First-principles data

Within PBE+U, EuCu4Cd2In2 (P63/mmc) is found to have a largest atomic spin magnetic moment of 6.730 μB.